Computed values

compound, space group, theory, result
orthorhombic Y2RhIrSi2, Pmc2_1, DFT (r2SCAN), shortest Rh–Si bond length 2.44 Å; shortest Ir–Si bond length 2.47 Å; shortest Y–Si bond length 2.94 Å
Sc6Co5Ga, Immm, DFT (r2SCAN), shortest Sc–Co bond length 2.70 Å; shortest Sc–Ga bond length 2.83 Å
rhombohedral LaRhIr2Al4, R-3m, DFT (r2SCAN), shortest Rh–Al bond length 2.46 Å; shortest Ir–Al bond length 2.53 Å; shortest La–Al bond length 3.19 Å
rhombohedral Rb3CeSc3Se8, R-3m, r²SCAN+rVV10, shortest Sc–Se bond length 2.73 Å; shortest Ce–Se bond length 2.84 Å; shortest Rb–Se bond length 3.40 Å
monoclinic Sr2GeSe3, C2/c, r²SCAN+rVV10, shortest Ge–Se bond length 2.54 Å; shortest Sr–Se bond length 3.07 Å
K2PtPaO6, Fm-3m, DFT (r2SCAN), shortest Pt–O bond length 1.97 Å; shortest Pa–O bond length 2.15 Å; shortest K–O bond length 2.92 Å
KSnO(PO4), Pna21, DFT (r2SCAN), shortest P–O bond length 1.53 Å; shortest Sn–O bond length 1.97 Å; shortest K–O bond length 2.63 Å
orthorhombic AgCuAs2Se4, Fmm2, r²SCAN+rVV10, shortest Cu–Se bond length 2.43 Å; shortest As–Se bond length 2.54 Å; shortest Ag–Se bond length 2.69 Å
bastnäsite-(Ce) (Ce(CO3)F), -, r²SCAN+U, shortest C–O bond length 1.28 Å; shortest Ce–F bond length 2.40 Å
orthorhombic SrMgSnSe4, Fdd2, r²SCAN+rVV10, shortest Sn–Se bond length 2.51 Å; shortest Mg–Se bond length 2.53 Å; shortest Sr–Se bond length 3.20 Å
Ruddlesden–Popper Li2SrNb2O7, Cmcm, DFT (r2SCAN), shortest Nb–O bond length 1.86 Å; shortest Li–O bond length 2.01 Å; shortest Sr–O bond length 2.52 Å
orthorhombic LaP5O14, Pmna, DFT (r2SCAN), shortest P–O bond length 1.46 Å; shortest La–O bond length 2.46 Å
orthorhombic YFe2CP, Cmcm, DFT (r2SCAN), shortest Fe–C bond length 1.83 Å; shortest Fe–P bond length 2.36 Å; shortest Y–C bond length 2.53 Å
triclinic Li2NbS3, P-1, DFT (r2SCAN), shortest Nb–S bond length 2.41 Å; shortest Li–S bond length 2.56 Å
monoclinic AgCrO4, C2/m, r²SCAN+rVV10, shortest Cr–O bond length 1.59 Å; shortest Ag–O bond length 2.14 Å
orthorhombic BaSr2Al4, Immm, DFT (r2SCAN), Al–Al nearest-neighbor distance 2.64 Å; shortest Sr–Al bond length 3.45 Å; shortest Ba–Al bond length 3.67 Å